First-principles data

cubic Ba₂HoRuO₆ (Fm3̄m) was studied in r2SCAN shifted to the HSE06 gap (remark: 4f levels left out), where its long-wavelength limit of the optical refractive index n∞ equals 2.26, its electronic contribution to the dielectric constant equals 5.12, its 589 nm refractive index equals 2.41, its direct-transition absorption onset at α = 1 × 10⁴ cm⁻¹ equals 2.91 eV, its computed E_onset − Eg equals 0.72 eV and its direct-transition absorption onset at α = 10 × 10⁴ cm⁻¹ equals 3.00 eV.
Within r2SCAN+U, monoclinic Ba₆La₂Co₄O₁₅ (Cc) is found to have a net magnetization of 0.3 μB per atom.